hydroxylated m-HfO2(-111) slab with 2.3 singly coordinated and 2.3 bridge-bonded OH groups per nm² of surface, surface Hf atom (bonded to 6 O, and to I of the adsorbate; 1.6 Å below the adsorbate-free surface's top heavy atom; one of 3 alike) beside intact adsorbed TiI4, adsorbed at a surface density of 0.76 × 10¹⁴ per cm² | r²SCAN ΔSCF on r²SCAN+rVV10 geometries (remark: its lab check passed, but had no case like this; its calibration, in a metal, may not carry over; a bond of the surface opens; less sure for a transition metal in a compound) | core-level Hf 4f7/2 binding energy (from the vacuum level of the adsorbate-free surface, calibrated to one measured line) 21.48 eV